Computed values

formula & case & functional & remark & energy of segregation from the middle of the slab (negative if exothermic) [eV per Si] \\
\hline
Pca2_1 HfO$_2$ (111) slab in vacuum (6 cation layers) & polar axis along c, 1×2 supercell (90 Å²) with 2 OH⁻ adsorbed on the positive surface and 2 H⁺ on the negative, 1 Si substituting for Hf in the positive surface's outermost cation layer & one-shot HSE06 on r2SCAN+rVV10 orbitals and geometries & the same calculation in r2SCAN+rVV10 missed its lab check & -1.812 \\